Calculated properties

Compound, System, Method, Remark, Result
"hydroxylated monoclinic HfO2(-111), with 2.3 terminal OH and 2.3 bridging OH per nm², then modified (OH replaced by F: 3.1 per nm²)", "recoil ejection of Hf from the surface, kick along the outward normal to the Hf atom, which has 6 Hf-O and 1 Hf-F bonds to the surface and lies 2.01 Å below the highest atom, 1.31 nm² cell at 0 K", RPBE on r²SCAN geometries, not checked against measurements, "E_removal (neutral Hf to infinite separation, unrelaxed) 22.94 eV"
O/Ge(100) at a coverage of 0.8 nm⁻² (substrate initially bare with p(2×2) buckled dimers), "recoil ejection of O from the surface, kick along the outward normal to the O atom, which has 2 O-Ge bonds to the surface and is outermost, 1.28 nm² cell at 0 K", PBEsol on r²SCAN geometries, the same calculation in r2SCAN missed its lab check on differences between elements' cohesive energies, "E_removal (neutral O to infinite separation, unrelaxed) 6.55 eV"
initially adsorbate-free Cu(111) slab with S added at an areal density of 18.2 nm⁻², "recoil ejection of S from the surface, kick along the outward normal to the S atom, which has 3 S-Cu bonds to the surface and is outermost, 0.66 nm² cell at 0 K", PBEsol on r²SCAN geometries, the same calculation in r2SCAN missed its lab check on differences between elements' cohesive energies, "E_removal (neutral S to infinite separation, unrelaxed) 5.10 eV"
"(111)-oriented Si slab with one Si-H bond per top atom, to which 5.2 HF per nm² is then added", "recoil ejection of F from the surface, kick along the outward normal to the F atom, which has 1 F-Si bond to the surface and is outermost, 1.15 nm² cell at 0 K", r2SCAN, this method missed its lab check on differences between elements' cohesive energies, "E_removal (neutral F to infinite separation, unrelaxed) 6.77 eV"
bare Mo(100) surface, "recoil ejection of Mo from the surface, kick 25° from the outward normal at a random open azimuth to the Mo atom, which has 9 Mo-Mo bonds to the surface and is outermost, 0.79 nm² cell at 0 K", r²SCAN+rVV10 on r²SCAN geometries, the same calculation in r2SCAN missed its lab check on differences between elements' cohesive energies, "E_removal (neutral Mo to infinite separation, unrelaxed) 6.76 eV"
Cl/Si0.5Ge0.5(100)-(2×1) at a coverage of 1 Cl per dimer atom, "recoil ejection of SiCl from the surface, kick along the outward normal to the group SiCl as a whole, which has 2 Si-Si and 1 Si-Ge bonds to the surface and whose Si lies 2.10 Å below the highest atom, 1.22 nm² cell at 0 K", r2SCAN, not checked against measurements, neutral SiCl removal energy at frozen geometry 6.01 eV
"SiO2 (α-cristobalite) (101) having 4.9 F per nm², with HF added at 0.6 per nm²", "recoil ejection of OH from the surface, kick along the outward normal to the group OH as a whole, which has 1 O-Si bond to the surface and whose O lies 0.61 Å below the highest atom, 1.63 nm² cell at 0 K", r2SCAN, not checked against measurements, neutral OH removal energy at frozen geometry 5.98 eV
hydroxylated α-Al2O3(0001) with bridging OH at 15.3 per nm², "recoil ejection of Al from the surface, kick along the outward normal to the Al atom, which has 6 Al-O bonds to the surface and lies 1.76 Å below the highest atom, 1.37 nm² cell at 0 K", r²SCAN+rVV10 on r²SCAN geometries, not checked against measurements, "E_removal (neutral Al to infinite separation, unrelaxed) 17.55 eV"
initially clean TiN(100) surface with F added to a coverage of 16.8 × 10¹⁴ cm⁻², "recoil ejection of TiF from the surface, kick along the outward normal to the group TiF as a whole, which has 5 Ti-N bonds to the surface and whose Ti lies 1.80 Å below the highest atom, 0.71 nm² cell at 0 K", r2SCAN, not checked against measurements, neutral TiF removal energy at frozen geometry 8.56 eV
GaN(10-10) with one OH on each top Ga and one H on each top N, "recoil ejection of OH from the surface, kick along the outward normal to the group OH as a whole, which has 1 O-Ga bond to the surface and whose O lies 0.48 Å below the highest atom, 0.99 nm² cell at 0 K", r²SCAN+rVV10 on r²SCAN geometries, not checked against measurements, neutral OH removal energy at frozen geometry 5.02 eV
initially adsorbate-free W(110) slab with Cl added at an areal density of 1.2 nm⁻², "recoil ejection of WCl from the surface, kick along the outward normal to the group WCl as a whole with ligands that it shared with its neighbours, which has 10 W-W and 2 Cl-W bonds to the surface and whose W lies 1.91 Å below the highest atom, 0.85 nm² cell at 0 K", RPBE on r²SCAN geometries, the same calculation in r2SCAN missed its lab check on differences between elements' cohesive energies, neutral WCl removal energy at frozen geometry 9.65 eV
initially adsorbate-free Al(100) slab with F added at an areal density of 3.1 nm⁻², "recoil ejection of F from the surface, kick along the outward normal to the F atom, which has 1 F-Al bond to the surface and is outermost, 1.27 nm² cell at 0 K", r2SCAN, this method missed its lab check on differences between elements' cohesive energies, "E_removal (neutral F to infinite separation, unrelaxed) 7.02 eV"
"amorphous InGaZnO4 loaded with 7.7 nm⁻² HCl, starting from the bare surface", "recoil ejection of ZnCl from the surface, kick along the outward normal to the group ZnCl as a whole with ligands that it shared with its neighbours, which has 1 Zn-O, 2 Zn-Cl and 1 Cl-Zn bonds to the surface and whose Zn lies 0.91 Å below the highest atom, 1.16 nm² cell at 0 K", HSE06 on r²SCAN geometries, not checked against measurements; a learned potential made the glass, neutral ZnCl removal energy at frozen geometry 7.17 eV